Compound, Symmetry, Case, Method, Remark, Result
reaction Ni(CH2CHCH2)(Cp)* → Ni(Cp)* + CH2CHCH2* on Ni/Si-terminated NiSi(111) precovered with 2.6 N(CH3)2 per nm², -, periodic surface cell of 1.16 square nanometres, rev-vdW-DF2, "the barrier may be too high, as the path starts above the reactants' lowest state; the layer rearranges into a higher form than its reference, and a lower one may exist", Ni-C bond length in the transition state (breaking bond) 3.07 Å; magnitude of the TS imaginary frequency with the slab atoms held fixed 45 cm⁻¹; net Bader charge of the adsorbate at the transition state -0.86 e; zero-point vibrational energy correction to the forward reaction barrier -0.04 eV
wurtzite AlN, P63mc, "S on N's site next to Zn on Al's site, charge +1, spin 1/2, about Cs symmetry, nucleus: Al with 4 N at 1.89 to 1.91 Å, 1.91 Å from the atom with the most spin", DD-PBE0 on HSE06 geometries, -, ²⁷Al nuclear quadrupole coupling constant (NQCC) 3.54 MHz; site spin magnetisation (Voronoi-cell integration) -0.004 electrons
amorphous In-Ga-O with In:Ga = 2:1, -, "O atom (bonded to 3 In and 1 Ga; to 2 In and 1 Ga without the defect; 3.21 Å from the defect) at an O vacancy (charge 0; the missing O was bonded to 2 In and 1 Ga; nearest metals Ga at 1.7 Å, In at 1.9 Å, In at 2.4 Å, In at 3.0 Å and Ga at 3.1 Å)", LAK on r2SCAN geometries, such values missed their lab check; a learned potential made the glass, ¹⁷O quadrupole coupling C_Q (eQV_zz/h) 2.99 MHz
Ir(111) slab with a p(2×2) array of O adatoms in threefold fcc positions (¼ monolayer), -, "Cr atom (in C4CrO4; bonded to 4 C, and to 3 Ir of the surface) of reacted Cr(CO)6 (split into C4CrO4 (on Ir), CO2 (with O from the slab, with no bond to the surface) and CO (on Ir)), adsorbate coverage of 0.98 per nm²", PBEsol ΔSCF on r2SCAN+rVV10 geometries, "its lab check passed, but had no case like this; its calibration, in a metal, may not carry over; other products may be lower; less sure for a transition metal in a compound", "Cr 2p3/2 core-level binding energy (CLBE, Fermi-level reference, aligned to one measured peak) 574.07 eV"
amorphous In-Ga-Zn oxide (In:Ga:Zn = 2:1:3), -, "O atom (bonded to 2 In and 2 Zn; 3.07 Å from the defect) at an O vacancy holding two H (charge +2; as one H on metal and a hydroxyl; the missing O was bonded to 1 Ga and 3 Zn; nearest metals Zn at 1.9 Å, Zn at 2.0 Å, Zn at 2.3 Å, Ga at 3.1 Å and Zn at 3.4 Å)", LAK on r2SCAN geometries, such values missed their lab check; a learned potential made the glass, ¹⁷O quadrupole coupling C_Q (eQV_zz/h) 2.76 MHz
CH3OH/Mo(110) with 2.3 acac nm⁻² preadsorbed, -, "1.75 nm² cell, acac: acetylacetonate", optB88-vdW//rev-vdW-DF2, the same calculation in rev-vdW-DF2 missed its lab check on clean surfaces; the layer has a lower arrangement that the search missed, adsorbate binding energy (negative = attractive) -0.82 eV
Sc adatom on free-standing monolayer 2H-MoSe2, -, -, dielectric-dependent range-separated hybrid r2SCAN, the same atoms are lower as another defect; such values missed their lab check, (+/0) thermodynamic transition level above the valence band edge 1.65 eV; (+/0) thermodynamic transition level below the conduction band edge 0.79 eV; (+1/0) transition level referenced to vacuum -4.33 eV; (0/-) thermodynamic transition level above the valence band edge 2.14 eV; (0/-) thermodynamic transition level below the conduction band edge 0.30 eV; (0/-1) transition level referenced to vacuum -3.85 eV
"fluorinated monoclinic HfO2(-111), with 18.3 F per nm²", -, "one impact of a neutral 25 eV Ar atom, incident at 30° from the normal, on a line that passes 1.02 Å from F 1.2 Å above the top and 1.97 Å from F 1.0 Å above the top, slab at 0 K, depths below the host's highest atom, negative above it", r2SCAN molecular dynamics, "one trajectory, not a mean", instantaneous penetration depth of the projectile at 1.2 fs -4.77 Å; instantaneous penetration depth of the projectile at 7.1 fs -4.20 Å; instantaneous penetration depth of the projectile at 13 fs -3.64 Å; instantaneous penetration depth of the projectile at 18.9 fs -3.09 Å; instantaneous penetration depth of the projectile at 25 fs -2.57 Å; instantaneous penetration depth of the projectile at 27.5 fs -2.38 Å
cation-deficient rocksalt Zn0.67Mg0.33O with 8.33% Ga and 4.17% compensating vacancies on the cation sublattice, -, "relaxed lattice parameters and positions (zero stress), one Zn26Mg16Ga4O48 SQS, no configurational averaging", LDA, the same calculation in r2SCAN+rVV10 missed its lab check, total energy difference with respect to the wurtzite phase -8.1 meV per formula unit
"a rearranged form of hydroxylated tetragonal SrTiO3(001), SrO-ended, with OH that bridge two Sr and lattice OH, after adsorbing 6.6 HF per nm²", -, 1.21 nm² cell, r2SCAN+rVV10, "a rebuilt layer, which a real surface needn't reach", "Q_Bader (mean, before modification) of surface Sr that ends up bonded to 1 added F 1.63 e; mean QTAIM (Bader) atomic charge of surface Sr in the modified surface, 1 added F attached 1.67 e; starting mean length of the surviving Sr–O back bonds at surface Sr to which 1 added F will be bonded 2.602 Å; final mean length of surviving Sr–O back bonds at surface Sr coordinated by 1 added F 2.689 Å"
"InMe3 adsorbed on Cu(100), with half a layer of Cl in fourfold hollows (c(2×2))", -, "coverage 0.99 per nm², intact", r2SCAN+rVV10, -, "adsorption-induced deformation energy of the surface 0.00 eV; ΔE_def of the adsorbate 0.01 eV; ΔE_int of the deformed adsorbate and slab -0.54 eV; ΔEc,nl on adsorption (nonlocal dispersion term) -0.34 eV"
Cl_O in amorphous In-Zn oxide (In:Zn = 1:5), -, "O site, originally CN = 4 with r(Zn–O) = 2.00, 2.11 Å and r(In–O) = 2.15, 2.21 Å", r2SCAN, a learned potential made the glass; not checked against measurements; one site in one model; may include the glass's own relaxation, "Fermi level, counted upwards from the conduction band minimum, at which the ion takes two electrons and parts into a neutral O vacancy and a distant ion (charge +1) 0.83 eV"
Co(tmeda)Cl2* + SiI3* → Co(tmeda)Cl* + SiClI3* on Si-terminated CoSi2(111), -, tmeda: tetramethylethylenediamine, harmonic transition-state theory on r2SCAN+rVV10//rev-vdW-DF2, "the same calculation in rev-vdW-DF2 missed its lab check on barriers; close to its periodic image, so may depend on the cell's size; the path may rise further; the barrier may be far too high, as the path may not begin at the reactant's lowest pose; only an estimate, as no saddle converged", "common logarithm of the rate constant of the forward reaction in s⁻¹ per site, at 200 °C and unit coverages -8.7; common logarithm of the rate constant of the forward reaction in s⁻¹ per site, at 300 °C and unit coverages -5.0; common logarithm of the rate constant of the forward reaction in s⁻¹ per site, at 400 °C and unit coverages -2.4"
"bixbyite Y2O3(111), initially bare, in which S has replaced 3.1 O nm⁻²", -, in-plane supercell area: 1.94 nm2, r2SCAN+rVV10, -, "Q_Bader (mean, before modification) of surface Y that ends up bonded to 1 added S 2.19 e; mean QTAIM (Bader) atomic charge of surface Y in the modified surface, 1 added S attached 2.14 e; starting mean length of the surviving Y–O back bonds at surface Y to which 1 added S will be bonded 2.273 Å; final mean length of surviving Y–O back bonds at surface Y coordinated by 1 added S 2.252 Å"
isolated Cr adatom on an unsupported 1T-PtSe2 monolayer, -, -, r2SCAN+rVV10, the same atoms are lower as another defect; such values missed their lab check, (+/0) thermodynamic transition level above the valence band edge 0.70 eV; (+/0) thermodynamic transition level below the conduction band edge 0.88 eV; (+1/0) transition level referenced to vacuum -5.25 eV; (0/-) thermodynamic transition level above the valence band edge 1.38 eV; (0/-) thermodynamic transition level below the conduction band edge 0.19 eV; (0/-1) transition level referenced to vacuum -4.57 eV
β-Si3N4(10-10) with 4.5 NH2 and 4.5 NH per nm², -, "band of the symmetric N-H stretch of hydrogen-bonded NH2 bonded to Si (2 modes per cell) at the reacting site before the step N-H* + SiMe3(NMe2) → N-SiMe3* + HNMe2, 1.3 nm² cell", rev-vdW-DF2, -, average length of the bonds undergoing the stretching vibration 1.027 Å
4H-carborundum, -, "aluminum atom occupying a carbon lattice site, at the k site of C, total magnetic moment 2 μ_B for q = +3 and 1 μ_B for q = +2", DD-r2SCAN, the spin is unsure; the same atoms are lower as another defect; such values missed their lab check, "vertical transition energy for radiative electron capture, initial charge state +3 2.21 eV; vertical photoionisation energy for electron release from charge state +2 3.14 eV; Eem^vert (h⁺ capture, initial q = +2) 0.36 eV; vertical optical ionization energy, hole to the valence band, initial charge state +3 1.29 eV"
α-bismuth triselenide, -, cerium atom occupying a bismuth lattice site, DD-RSH-CAM, -, Ce–Se nearest-neighbour bond length for charge 0 2.96 Å; off-centre displacement of the Ce atom at charge 0 0.03 Å
"the aqueous conversion of [Co(NO3)3(H2O)3]⁻ (octahedral, quartet, ligand bound by 3 O) to [Co(NO3)3(H2O)2]⁻ (capped trigonal prismatic, quartet, ligand bound by 5 O)", -, "balanced by liquid water; ligand, in any protonation state: nitrate", PBE0-D3(BJ)/SMD//B3LYP-D4 with no outer waters, not checked against measurements, ΔG⦵ at 25 °C 2.4 kJ/mol
LaAlO3 with an amorphous structure, -, "reaction Al-O + NH3 → Al-NH2 + H-O of one molecule with one Al-O bond, attack at Al with 4 O nearest neighbors, breaking a typical 1.79 Å bond to O, which has 2 Al and 1 La neighbors and bond angles of 93° and 126° with that bond", transition-state theory on r2SCAN+rVV10, "not checked against measurements; a learned potential made the glass; other bonds change too; includes the molecule's move from another atom, where it may react more easily; the attacked bond doesn't fully break; no tunnelling or back reaction", "log10 prefactor (s⁻¹, incl. ZPE term, 25 °C) 15.5; log10 prefactor (s⁻¹, incl. ZPE term, 400 °C) 14.4; log10 prefactor (s⁻¹, incl. ZPE term, 900 °C) 14.2"
the reaction Ru(C2H5)Cp(CO)2* → Ru(C2H5)Cp(CO)* + CO* on Ru(10-15) precovered with 8.9 CO per nm², -, 1.69 nm² cell, harmonic transition-state theory on RPBE//rev-vdW-DF2, "may be too fast, as any rise to the separated fragments isn't counted; the reactant is unbound in this method, so this means little", log10 of the forward rate constant in s⁻¹ at 200 °C 8.6; log10 of the forward rate constant in s⁻¹ at 300 °C 9.4; log10 of the forward rate constant in s⁻¹ at 400 °C 9.9
CuCl(110), -, "reaction Cu* + Cl* + HNMe2(g) → Cu vacancy + Cu(NMe2)(g) + HCl(g) at a top Cu atom (originally bonded to 3 Cl), in-plane supercell area: 1.60 nm2", HSE06-D3(BJ)//r2SCAN+rVV10, "r2SCAN+rVV10 missed its lab check on which materials etch; the whole slab distorted, so it may not be the real surface", ΔE_overall per atom removed 4.55 eV
WSi2 (tungsten silicide), "I4/mmm, No. 139", "phosphorus hopping between interstitial positions, via kick-out of Si by P, along the slowest diffusion direction, in the (001) plane", RPBE + harmonic transition-state theory on rescaled r2SCAN geometries and vibrations, "not checked against measurements; most of the impurity would be trapped at vacancies, so a measured diffusivity would be lower; reaching this path from the most stable site may cost more", log10 of the diffusion coefficient in m²/s at 100 °C -22.3; log10 of the diffusion coefficient in m²/s at 400 °C -15.3; log10 of the diffusion coefficient in m²/s at 800 °C -12.1; apparent activation energy of the diffusion coefficient at 400 °C 1.15 eV; base-10 logarithm of the Arrhenius prefactor for diffusion in m²/s at 400 °C -6.7
hydroxylated hexagonal La2O3(0001) surface with 10.0 OH/nm², -, "band of the O-H stretch of OH bonded to three La (one mode per cell) at the reacting site after the step O-H* + HfCl4 → O-HfCl3* + HCl, slab model with a cell area of 1.2 nm²", PBEsol, such values missed their lab check in r2SCAN+rVV10; one of several forms of this termination; the product may have lower forms, harmonic wavenumber 3665 cm⁻¹
bare (111)-oriented aluminum surface, -, "C atom (bonded to H and 2 C) of intact adsorbed hexafluoroacetylacetone (enol), adsorbate coverage of 0.91 per nm²", r2SCAN ΔSCF on r2SCAN+rVV10 geometries, "its lab check passed, but had no case like this", "C 1s core-level binding energy (CLBE, Fermi-level reference, aligned to one measured peak) 284.55 eV"
GaP (gallium(III) phosphide), -, "magnesium atom occupying a gallium lattice site next to a silicon atom occupying a gallium lattice site, defect charge of 0", r2SCAN, "such values missed their lab check, which had only other elements; one k-point can split like atoms by about 0.3 eV", "initial-state P 2p BE shift vs. pristine bulk (one atom, 1.4 Å from defect center) -0.17 eV; initial-state contribution to the P 2p XPS binding-energy shift from the pristine crystal, averaged over 2 atoms 3.0 Å from the defect centre 0.43 eV; initial-state contribution to the P 2p XPS binding-energy shift from the pristine crystal, averaged over 2 atoms 3.1 Å from the defect centre -0.68 eV; initial-state contribution to the Ga 2p XPS binding-energy shift from the pristine crystal, averaged over 4 atoms 3.3 Å from the defect centre 0.05 eV; initial-state P 2p BE shift vs. pristine bulk (one atom, 4.0 Å from defect center) 0.43 eV; initial-state P 2p BE shift vs. pristine bulk (one atom, 4.2 Å from defect center) -0.70 eV"
"MgZnO2 (Pmc21) with Hf replacing 12.5% of the Zn atoms, i.e. 2.6×10²¹ Hf atoms per cm³", -, "ordered alloy supercell, periodic charge-neutral doping, pristine r2SCAN lattice constants, SOC not included", HSE06 on r2SCAN geometries, not checked against measurements; the host is distorted throughout the cell, "computed center of gravity of the in-gap impurity band relative to the valence-band maximum 3.22 eV; computed low-energy edge of the impurity band in the forbidden gap, measured from the VB top 2.62 eV; computed in-gap impurity band top (VBM = 0) 3.37 eV; electron occupancy of the impurity band in the bandgap 100 %; dopant (Hf) contribution to the in-gap defect band 2 %; projection of the in-gap impurity band onto the atoms adjacent to Hf 2 %"
CH3NCHCCH2* → CH2CCHNCH2* + H* on Al/Cu-terminated θ-CuAl2(101), -, -, optB88-vdW//rev-vdW-DF2, the same calculation in rev-vdW-DF2 missed its lab check, activation barrier relative to the adsorbed reactant 1.38 eV
Al(acac)(CH3)* → Al(acac)* + CH3* on the Pt(111) surface, -, acac: acetylacetonate, rev-vdW-DF2, -, Al-C bond length in the transition state (breaking bond) 2.65 Å; magnitude of the TS imaginary frequency with the slab atoms held fixed 73 cm⁻¹; net Bader charge of the adsorbate at the transition state 1.29 e; zero-point vibrational energy correction to the forward reaction barrier -0.01 eV
single Mg adatom on clean NiAl(110), -, -, transition-state theory on RPBE with r2SCAN+rVV10's prefactor, the same calculation in r2SCAN+rVV10 missed its lab check on barriers, "surface-diffusion hop rate per path, lowest-barrier direction, 25 °C 7.9e+08 s⁻¹; surface-diffusion hop rate per path, lowest-barrier direction, 100 °C 5.4e+09 s⁻¹; surface-diffusion hop rate per path, lowest-barrier direction, 250 °C 4.8e+10 s⁻¹; surface-diffusion hop rate per path, lowest-barrier direction, 400 °C 1.6e+11 s⁻¹"
ordered Ga0.25Al0.75P, "P-43m, No. 215", "tungsten atom occupying a gallium lattice site, chemically ordered alloy", HSE06, "spin-orbit coupling matters here, and is left out; less sure for a partly filled d or f shell", (+/0) thermodynamic transition level above the valence band edge 1.54 eV; (+/0) thermodynamic transition level below the conduction band edge 0.76 eV; (0/-) thermodynamic transition level above the valence band edge 2.03 eV; (0/-) thermodynamic transition level below the conduction band edge 0.27 eV
V_O + N near the interface of a-HfO2 on a-In3GaZn2O8, -, "a-In3GaZn2O8 side of interface 2, d = 0.5 Å", HSE06, one site in one model, "net spin magnetic moment in charge state +4 1 μ_B; d(N–O), shortest bond of the N atom, q = +4 1.320 Å; IAO-based partial atomic charge on N at total charge +4 -0.02 e; Hirshfeld spin population of the most spin-polarized atom, N, charge state +4 0.57 μ_B"